DFT results

| Crystal | Symmetry | Functional | Remark | Mixing energy relative to UO2Cl2 and US2Cl2 in the R-3m structure [meV/atom] |
|---|---|---|---|---|
| U2SO3Cl4 | R3m | LDA+U | doubtful: the cell and its end members may not have kept one structure | 14.13 |